HfGe2BiO8 in I-4m2, (100)-oriented surface, t_film = 3.4 Å / mBEEF / average DOS within approximately ±0.2 eV of the Fermi level 0.138 states/eV per atom
WV2Si6 in C222, (001)-oriented surface, t_film = 19.1 Å / optB86b-vdW / average DOS within approximately ±0.2 eV of the Fermi level 0.659 states/eV per atom